Calculated properties

| Compound | Case | Method | Remark | Result |
|---|---|---|---|---|
| vapor-phase conversion of NiCl2 and SiH2Cl2 into NiHCl and SiHCl3 by exchange of ligands | - | transition-state theory with Eckart tunneling on PBE0-D3(BJ)//ωB97X-D3(BJ) (ωB97X-V for some structures) | not checked against measurements | log10(k_∞/cm³ molecule⁻¹ s⁻¹) at 100 °C -18.8; log10(k_∞/cm³ molecule⁻¹ s⁻¹) at 200 °C -17.7; log10(k_∞/cm³ molecule⁻¹ s⁻¹) at 300 °C -17.0; log10(k_∞/cm³ molecule⁻¹ s⁻¹) at 400 °C -16.5 |
| MoF6 + CH3C(O)OH → Mo(CH3C(O)O)F5 + HF (protonolysis, gas phase) | - | transition-state theory with Eckart tunneling on PW6B95-D3(BJ)//ωB97X-D3(BJ) | the same calculation in ωB97M-V missed its lab check on rates | log10(k_∞/cm³ molecule⁻¹ s⁻¹) at 100 °C -19.0; log10(k_∞/cm³ molecule⁻¹ s⁻¹) at 200 °C -18.0; log10(k_∞/cm³ molecule⁻¹ s⁻¹) at 300 °C -17.3; log10(k_∞/cm³ molecule⁻¹ s⁻¹) at 400 °C -16.8 |
| gas-phase reaction SiH3N(CH3)2 + CH3C(O)OH → SiH3OC(CH3)(O) + HN(CH3)2 | - | transition-state theory with Eckart tunneling on PBE0-D3(BJ)//ωB97X-D3(BJ) | the same calculation in ωB97M-V missed its lab check on rates; overstated, as the saddle lies below the reactants | log10(k_∞/cm³ molecule⁻¹ s⁻¹) at 100 °C -11.6; log10(k_∞/cm³ molecule⁻¹ s⁻¹) at 200 °C -12.4; log10(k_∞/cm³ molecule⁻¹ s⁻¹) at 300 °C -12.9; log10(k_∞/cm³ molecule⁻¹ s⁻¹) at 400 °C -13.2 |
| gas-phase reaction HfCl2F2 + HF → HfClF3 + HCl | - | transition-state theory with Eckart tunneling on r2SCAN-D4//ωB97X-D3(BJ) | the same calculation in ωB97M-V missed its lab check on rates; overstated, as the saddle lies below the reactants | log10(k_∞/cm³ molecule⁻¹ s⁻¹) at 100 °C -10.1; log10(k_∞/cm³ molecule⁻¹ s⁻¹) at 200 °C -10.6; log10(k_∞/cm³ molecule⁻¹ s⁻¹) at 300 °C -11.0; log10(k_∞/cm³ molecule⁻¹ s⁻¹) at 400 °C -11.3 |
| gas-phase reaction of the precursor Rh(hfac)(CO) with the co-reactant HCl, giving RhH(hfac)Cl(CO) by oxidative addition | hfac: hexafluoroacetylacetonate | transition-state theory with Eckart tunneling on r2SCAN-D4//ωB97X-D3(BJ) | the same calculation in ωB97M-V missed its lab check on rates; in ωB97M-V at 300 °C it's limited by collisions, so only an upper bound; overstated, as the saddle lies below the reactants; may be far slower at low pressure | log10(k_∞/cm³ molecule⁻¹ s⁻¹) at 100 °C -9.4; log10(k_∞/cm³ molecule⁻¹ s⁻¹) at 200 °C -9.4; log10(k_∞/cm³ molecule⁻¹ s⁻¹) at 300 °C -9.3; log10(k_∞/cm³ molecule⁻¹ s⁻¹) at 400 °C -9.3 |
| homogeneous gas reaction in which IrCl3 oxidatively adds CH4 to afford IrH(CH3)Cl3 | - | transition-state theory with Eckart tunneling on ωB97M-V//ωB97X-D3(BJ) | this method missed its lab check on rates; part of the path wasn't followed, so the barrier may be higher; needs a change of spin, so may be far slower; may be far slower at low pressure; strong spin-orbit coupling is left out | log10 of the high-pressure-limit rate constant (cm³ molecule⁻¹ s⁻¹) for the triplet pathway at 100 °C -18.2; log10 of the high-pressure-limit rate constant (cm³ molecule⁻¹ s⁻¹) for the triplet pathway at 200 °C -17.0; log10 of the high-pressure-limit rate constant (cm³ molecule⁻¹ s⁻¹) for the triplet pathway at 300 °C -16.2; log10 of the high-pressure-limit rate constant (cm³ molecule⁻¹ s⁻¹) for the triplet pathway at 400 °C -15.6 |
| gas-phase reaction MoCp2 + SiH(OSiH3)3 → MoH(Si(OSiH3)3)Cp2 | second reactant: a molecular model of a hydride; surface modeled: silica | transition-state theory with Eckart tunneling on r2SCAN-D4//ωB97X-D3(BJ) | not checked against measurements; spin-contaminated; needs a change of spin, so may be far slower; another path, which needs no crossing of spins, may set the rate | log10 of the high-pressure-limit rate constant (cm³ molecule⁻¹ s⁻¹) for the singlet pathway at 100 °C -17.5; log10 of the high-pressure-limit rate constant (cm³ molecule⁻¹ s⁻¹) for the singlet pathway at 200 °C -17.1; log10 of the high-pressure-limit rate constant (cm³ molecule⁻¹ s⁻¹) for the singlet pathway at 300 °C -16.7; log10 of the high-pressure-limit rate constant (cm³ molecule⁻¹ s⁻¹) for the singlet pathway at 400 °C -16.5 |
| gas-phase reaction MoI4 + HCl → MoClI3 + HI | - | transition-state theory with Eckart tunneling on r2SCAN-D4//ωB97X-D3(BJ) | the same calculation in ωB97M-V missed its lab check on rates; part of the path wasn't followed, so the barrier may be higher | log10(k_∞/cm³ molecule⁻¹ s⁻¹) at 100 °C -19.0; log10(k_∞/cm³ molecule⁻¹ s⁻¹) at 200 °C -17.6; log10(k_∞/cm³ molecule⁻¹ s⁻¹) at 300 °C -16.7; log10(k_∞/cm³ molecule⁻¹ s⁻¹) at 400 °C -16.0 |
| gas-phase reaction WCl5F + HF → WCl4F2 + HCl | - | transition-state theory with Eckart tunneling on PW6B95-D3(BJ)//ωB97X-D3(BJ) | the same calculation in ωB97M-V missed its lab check on rates | log10(k_∞/cm³ molecule⁻¹ s⁻¹) at 100 °C -24.4; log10(k_∞/cm³ molecule⁻¹ s⁻¹) at 200 °C -22.1; log10(k_∞/cm³ molecule⁻¹ s⁻¹) at 300 °C -20.5; log10(k_∞/cm³ molecule⁻¹ s⁻¹) at 400 °C -19.4 |
| gas-phase oxygen transfer Ir(acac)(cod) + N2O → IrO(acac)(cod) + N2 | acac: acetylacetonate, cod: 1,5-cyclooctadiene | transition-state theory with Eckart tunneling on PBE0-D3(BJ)//ωB97X-D3(BJ) | the same calculation in ωB97M-V missed its lab check on rates; needs a change of spin, so may be far slower; strong spin-orbit coupling is left out; a far lower saddle may exist | log10 of the high-pressure-limit rate constant (cm³ molecule⁻¹ s⁻¹) for the triplet pathway at 100 °C -36.3; log10 of the high-pressure-limit rate constant (cm³ molecule⁻¹ s⁻¹) for the triplet pathway at 200 °C -31.4; log10 of the high-pressure-limit rate constant (cm³ molecule⁻¹ s⁻¹) for the triplet pathway at 300 °C -28.1; log10 of the high-pressure-limit rate constant (cm³ molecule⁻¹ s⁻¹) for the triplet pathway at 400 °C -25.8 |
| gas-phase ligand exchange Pt(CH3)3Cp + SiH3N(CH3)2 → Pt(N(CH3)2)(CH3)2Cp + SiH3CH3 | - | transition-state theory with Eckart tunneling on PBE0-D3(BJ)//ωB97X-D3(BJ) | not checked against measurements | log10(k_∞/cm³ molecule⁻¹ s⁻¹) at 100 °C -41.6; log10(k_∞/cm³ molecule⁻¹ s⁻¹) at 200 °C -36.4; log10(k_∞/cm³ molecule⁻¹ s⁻¹) at 300 °C -33.0; log10(k_∞/cm³ molecule⁻¹ s⁻¹) at 400 °C -30.6 |
| gas-phase reaction GeCl(OCH3)3 + CH3OH → Ge(OCH3)4 + HCl | - | transition-state theory with Eckart tunneling on PW6B95-D3(BJ)//ωB97X-D3(BJ) | the same calculation in ωB97M-V missed its lab check on rates | log10(k_∞/cm³ molecule⁻¹ s⁻¹) at 100 °C -22.8; log10(k_∞/cm³ molecule⁻¹ s⁻¹) at 200 °C -21.1; log10(k_∞/cm³ molecule⁻¹ s⁻¹) at 300 °C -20.0; log10(k_∞/cm³ molecule⁻¹ s⁻¹) at 400 °C -19.2 |
| homogeneous gas reaction in which RuCl2(CO)2 oxidatively adds HI to afford RuHCl2I(CO)2 | - | transition-state theory with Eckart tunneling on CCSD(T)//ωB97X-D3(BJ) | the same calculation in ωB97M-V missed its lab check on rates; one step's saddle wasn't found in DFT; may be far slower at low pressure; its basis overbinds saddles with such heavy atoms, so the barrier is probably too low | log10(k_∞/cm³ molecule⁻¹ s⁻¹) at 100 °C -21.0; log10(k_∞/cm³ molecule⁻¹ s⁻¹) at 200 °C -19.3; log10(k_∞/cm³ molecule⁻¹ s⁻¹) at 300 °C -18.2; log10(k_∞/cm³ molecule⁻¹ s⁻¹) at 400 °C -17.3 |
| the gas-phase ligand exchange Cu(P(CH3)3)Cp + Al(CH3)3 → Cu(P(CH3)3)(CH3) + Al(CH3)2Cp | - | transition-state theory with Eckart tunneling on ωB97M-V//ωB97X-D3(BJ) | not checked against measurements; in ωB97M-V at 300 °C it's limited by the products' separation, so only an upper bound; overstated, as the saddle lies below the reactants | log10(k_∞/cm³ molecule⁻¹ s⁻¹) at 100 °C -18.2; log10(k_∞/cm³ molecule⁻¹ s⁻¹) at 200 °C -16.3; log10(k_∞/cm³ molecule⁻¹ s⁻¹) at 300 °C -15.1; log10(k_∞/cm³ molecule⁻¹ s⁻¹) at 400 °C -14.3 |
| the gas-phase protolysis Sc(Me-amd)3 + CH3OH → Sc(Me-amd)2(CH3O) + HMe-amd | HMe-amd: N,N'-dimethylacetamidine, Me-amd: N,N'-dimethylacetamidinate | transition-state theory with Eckart tunneling on PBE0-D3(BJ)//ωB97X-D3(BJ) | the same calculation in ωB97M-V missed its lab check on rates; overstated, as the saddle lies below the reactants | log10(k_∞/cm³ molecule⁻¹ s⁻¹) at 100 °C -9.8; log10(k_∞/cm³ molecule⁻¹ s⁻¹) at 200 °C -10.9; log10(k_∞/cm³ molecule⁻¹ s⁻¹) at 300 °C -11.7; log10(k_∞/cm³ molecule⁻¹ s⁻¹) at 400 °C -12.2 |
| the gas-phase ligand exchange NbH3Cl2 + SiH4 → NbH4Cl + SiH3Cl | - | transition-state theory with Eckart tunneling on PW6B95-D3(BJ)//ωB97X-D3(BJ) | not checked against measurements | log10(k_∞/cm³ molecule⁻¹ s⁻¹) at 100 °C -25.9; log10(k_∞/cm³ molecule⁻¹ s⁻¹) at 200 °C -22.2; log10(k_∞/cm³ molecule⁻¹ s⁻¹) at 300 °C -20.0; log10(k_∞/cm³ molecule⁻¹ s⁻¹) at 400 °C -19.0 |